Calculated properties

| formula | symmetry | system | functional | result |
|---|---|---|---|---|
| GeNTi2 | P6_3/mmc, no. 194 | (10-10) surface | the study of adsorption in HSE06+D4 (starting from r2SCAN's structures) | energy change on chlorine adsorption using the HSE06 hybrid functional with Grimme's D4 dispersion -1.84 eV |
| Li9N30Ti20 | C2, no. 5 | (100) surface | the study of adsorption in HSE06+D4 (starting from r2SCAN's structures) | energy change on chlorine adsorption using the HSE06 hybrid functional with Grimme's D4 dispersion -2.97 eV |
| AlZn | R-3m, no. 166 | (0001) surface | the study of adsorption in HSE06+D4 (starting from r2SCAN's structures) | energy change on chlorine adsorption using the HSE06 hybrid functional with Grimme's D4 dispersion -0.76 eV |
| Al2N4Ti3 | P-3m1, no. 164 | (01-13) surface | the study of adsorption in HSE06+D4 (starting from r2SCAN's structures) | energy change on chlorine adsorption using the HSE06 hybrid functional with Grimme's D4 dispersion -2.06 eV; ΔE_ads(OH) at the HSE06-D4 level -1.40 eV; HSE06-D4 adsorption energy of Cl relative to that of OH -0.66 eV |